Computed values

Q: What does DFT (PBEsol) give for AlC2 (P6/mmm) (on the lattice of AlB2)?
A: The calculated VBM–CBM gap is 0.0 eV.

Q: What does HSE06 hybrid DFT give for In5GaP6 (P3m1)?
A: The calculated VBM–CBM gap is 1.3 eV.

Task: estimate the HSE06 hybrid DFT result for tetragonal BaPbO₃.
Answer: calculated VBM–CBM gap 0.4 eV

Task: estimate the r2SCAN meta-GGA result for BaPdZnGa (R3m).
Answer: calculated VBM–CBM gap 0.0 eV